[LDA] B2 RuGa: site-resolved spin magnetic moment of Ru = 0.00 μB
[optB88-vdW] rutile RuO2: site-resolved spin magnetic moment of Ru = 0.00 μB